First-principles data

DFT-r2SCAN run on U2Nb3Ge4 [Pnma] finished: 4s orbital population per Ge atom (occupied states) = 1.2, band center ε_4s − EF of occupied Ge states = -8.95 eV, 4p orbital population per Ge atom (occupied states) = 2.7, band center ε_4p − EF of occupied Ge states = -3.01 eV
DFT-r2SCAN run on cubic PbLi3 [Fm-3m] finished: 6s orbital population per Pb atom (occupied states) = 1.7, band center ε_6s − EF of occupied Pb states = -8.43 eV, 6p orbital population per Pb atom (occupied states) = 3.9, band center ε_6p − EF of occupied Pb states = -1.51 eV
DFT-r2SCAN run on NiIrSi [Pnma] finished: 3d orbital population per Ni atom (occupied states) = 8.9, band center ε_3d − EF of occupied Ni states = -2.03 eV, 5d orbital population per Ir atom (occupied states) = 8.1, band center ε_5d − EF of occupied Ir states = -3.74 eV, 3p orbital population per Si atom (occupied states) = 2.9, band center ε_3p − EF of occupied Si states = -5.35 eV
DFT-r2SCAN run on CaMg2N2 [P-3m1] finished: 2p orbital population per N atom (occupied states) = 5.0, mean energy of the filled nitrogen 2p states measured from the valence band edge = -1.42 eV